We ran r2SCAN on the (11-20) In3Al2P4Sb surface in R3m, No. 160 (8.3 Å slab) and found that its E_vac − E_CBM is 3.9 eV.

We ran r²SCAN+D3(BJ)-ATM on the (010) In2Ga3P2Sb3 surface in Cm, No. 8 (6.4 Å slab) and found that its E_vac − E_CBM is 4.6 eV.

We ran rMS-RPBEl on the (100) surface of InAl4P5 in I-4 (4.4 Å film) and found that its E_vac − E_CBM is 4.6 eV.

We ran HISS+SOC on the (11-20) CsO3Br surface in R3m, No. 160 (16.1 Å slab) and found that its E_vac − E_CBM is 1.3 eV.

When a 2D slab of hafnium tin sulfide (HfSnS4) in P21/m, No. 11 (1 layer thick) is calculated with TASK, the E_vac − E_CBM is 4.8 eV.

When the (110) SbPS4 surface in C2221, No. 20 (10.9 Å slab) is calculated with SCAN (remark: doubtful: the cells may differ in a second way, such as a distortion that only some of them made, so their differences needn't come from the stated change), the E_vac − E_CBM is 4.0 eV.

We ran PBEsol on the (110) HgGeSe surface in Pmn21, No. 31 (13.3 Å slab) and found that its E_vac − E_CBM is 4.5 eV.

We ran r2SCAN on the (100) surface of tin telluride (Sn2Te5) in C2/m, No. 12 (11.7 Å slab) and found that its E_vac − E_CBM is 3.8 eV.

When the (100) surface of alpha-cristobalite GeO2 in P41212 (7.5 Å film) is calculated with PBEsol, the E_vac − E_CBM is 4.9 eV.

When the (010) surface of scandium molybdenum nitride (Sc3MoN4) in P2/c, No. 13 (12.4 Å slab) is calculated with HSE06, the E_vac − E_CBM is 1.7 eV.

We ran r2SCAN on the (11-20) surface of lithium zirconium fluoride (Li2ZrF6) in P-31m, No. 162 (7.5 Å slab) and found that its E_vac − E_CBM is 3.1 eV.

When the (110) ordered Sr0.5Ca0.5O surface in P4/mmm, No. 123 (17.4 Å slab) is calculated with r2SCAN, the E_vac − E_CBM is 0.7 eV.

We ran r²SCAN+D3(BJ) on a sheet of HfPtS3Se (remark: doubtful) and found that its E_vac − E_CBM is 5.2 eV.

When the (100) MgAg2SiS4 surface in I-42m, No. 121 (11.0 Å slab) is calculated with r2SCAN, the E_vac − E_CBM is 4.5 eV.

We ran r2SCAN on a sheet of SnWMoS6 and found that its E_vac − E_CBM is 5.5 eV.

When the (110) CuGaOS surface in P21/c, No. 14 (8.9 Å slab) is calculated with r2SCAN, the E_vac − E_CBM is 3.9 eV.

We ran PBEsol on the (11-20) surface of Hg3ZnSe2Te2 in R3m (8.8 Å film) and found that its E_vac − E_CBM is 4.4 eV.

When the point defect Zn_Cd in a sheet of cadmium iodide (CdI2) (1-in-16 replacement) is calculated with AM05, the E_vac − E_CBM is 3.6 eV.

We ran BLYP on the (010) surface of Cd2SeTe in Pmc21 (7.7 Å film) and found that its E_vac − E_CBM is 4.0 eV.

When a 2D slab of Bi2Sb2Ga2Te9 is calculated with SCAN+rVV10, the E_vac − E_CBM is 4.3 eV.

When the (010) surface of GdNbO4 in C2/c (11.0 Å film) is calculated with r2SCAN, the E_vac − E_CBM is 3.4 eV.

When the (010) RbHS surface in P21/m, No. 11 (15.1 Å slab) is calculated with r²SCAN+D3(BJ), the E_vac − E_CBM is 1.3 eV.

We ran r2SCAN on the (100) surface of Li-Sr-Bi compound LiSrBi in Pnma, No. 62 (12.1 Å slab) and found that its E_vac − E_CBM is 3.0 eV.

We ran HISS on the (11-20) surface of InMnGaF6 in P312 (5.4 Å film) and found that its E_vac − E_CBM is 1.8 eV.